First-principles data

When a sheet of 2H-TaS2 [P63/mmc] (5 layers) is calculated with PBE+D3(BJ), the density of electronic states g(E) within roughly 0.2 eV on either side of the Fermi level is 0.746 states/eV per atom.

We ran PBEsol on the (010) surface plane of YNiC₂ [Amm2] (6.7 Å film) and found that its density of electronic states g(E) within roughly 0.2 eV on either side of the Fermi level is 0.519 states/eV per atom.

We ran PBE on In4GaAs2Bi3 [I-4m2] (remark: doubtful) and found that its density of electronic states g(E) within roughly 0.2 eV on either side of the Fermi level is 0.131 states/eV per atom.

We ran revPBE on the (111) surface plane of L12 Fe₃Pt [Pm3̄m] (8.5 Å film) and found that its density of electronic states g(E) within roughly 0.2 eV on either side of the Fermi level is 1.130 states/eV per atom, its DOS spin polarization near E_F is -76.65 % and its largest atomic spin magnetic moment is 2.903 μ_B.

When the (010) surface of IrWO5 [Amm2] (5.9 Å film) is calculated with PBEsol, the density of electronic states g(E) within roughly 0.2 eV on either side of the Fermi level is 0.415 states/eV per atom.

When a freestanding sheet of Bi2Te3-type In₂Te₃ (3 layers) is calculated with PBE+D4, the density of electronic states g(E) within roughly 0.2 eV on either side of the Fermi level is 0.333 states/eV per atom.

We ran LDA on the (001) surface of FeB-type MnB [Pnma] (6.1 Å film) and found that its density of electronic states g(E) within roughly 0.2 eV on either side of the Fermi level is 0.897 states/eV per atom, its DOS spin polarization near E_F is 35.11 % and its largest atomic spin magnetic moment is 2.022 μ_B.

When Pd is calculated with PBEsol, the density of electronic states g(E) within roughly 0.2 eV on either side of the Fermi level is 2.116 states/eV per atom and the mean carrier speed at the Fermi energy is 2.981 10⁵ m/s.

When the (110) surface plane of CoPt₂Cu [Pmmm] (6.5 Å film) is calculated with PBEsol, the density of electronic states g(E) within roughly 0.2 eV on either side of the Fermi level is 1.065 states/eV per atom and the largest atomic spin magnetic moment is 2.050 μ_B.

We ran revPBE on a (001) film of Ag (about 12 Å thick) and found that its density of electronic states g(E) within roughly 0.2 eV on either side of the Fermi level is 0.252 states/eV per atom.

When the (100) surface plane of IrO₂ [P4₂/mnm] (6.7 Å film) is calculated with PBE, the density of electronic states g(E) within roughly 0.2 eV on either side of the Fermi level is 0.755 states/eV per atom.

We ran PBE on Au₅Ag [C2/m] and found that its density of electronic states g(E) within roughly 0.2 eV on either side of the Fermi level is 0.273 states/eV per atom.